Calculated properties

| Compound | Symmetry | System | Method | Remark | Theoretical band gap [eV] |
|---|---|---|---|---|---|
| C4H5N3O2 | P1 | at 4 GPa | rVV10 | - | 1.60 |
| Mn2FeAl5 | Amm2 | - | DFT (PBEsol) | - | 0.00 |
| In3GaAl3P7 | R3m | - | HSE06 hybrid DFT | - | 1.95 |
| La3CP | Cmcm | - | HSE12 | - | 0.00 |
| Ge3As2Sb | C2/m | - | PBEsol+D3 | doubtful: it relaxed to a cell whose proportions differ from the given one's by over 8% | 0.00 |
| SrMgAg5 | I-4m2 | -1% biaxial strain parallel to (001) | DFT (PBEsol) | - | 0.00 |
| MgSn2O3 | C2/m | -3% biaxial strain parallel to (001) | HSE06+D3 | - | 2.10 |
| ordered In0.5Al0.5Te | Cm | +3% uniaxial deformation along [100] | r2SCAN meta-GGA | - | 0.88 |
| WRh2Al | P4/mmm | - | SCAN | - | 0.00 |
| CrV2MoN4 | P-3m1 | - | TPSS | - | 0.00 |
| ordered Mg0.125Hg0.875S0.5Se0.5 | P3m1 | - | HSE06 hybrid DFT | - | 0.21 |
| LaPdAl | P-6m2 | - | HSE06 hybrid DFT | - | 0.00 |
| ZrFeSb | P63mc | - | PBEsol+DMFT | - | 0.00 |
| KNaCeCl6 | Cm | - | N12-SX | - | 3.96 |
| Fe2PdAlC | P4/mmm | - | DFT (PBEsol) | - | 0.00 |
| ZnGeF6 | P-31c | - | DD-RSH-CAM | - | 11.37 |
| K2SnSeTe | P21/m | +2.25% uniaxial deformation along [010] | r²SCANh | - | 1.41 |
| TiCo2Sn | P4/mmm | -0.5% biaxial strain parallel to (001) | HSE06 hybrid DFT | doubtful | 0.00 |
| corundum-type Mg4Ta2O9 | - | +1.5% biaxial strain parallel to (0001) | B3LYP | - | 6.09 |
| AuIn5 | Cmmm | - | SCAN+rVV10 | - | 0.00 |
| V3B4 | Immm | +3% uniaxial deformation along [001] | HSE06 hybrid DFT | - | 0.00 |
| LiAgBi2Se4 | P2/m | - | GW (G₀W₀@r²SCAN) | - | 0.72 |
| tungsten oxytetrafluoride | C2/c | lattice fixed to that of ReOF4 | HSE06 hybrid DFT | - | 6.20 |
| Nb6FePd | Pm-3 | - | BEEF-vdW | - | 0.00 |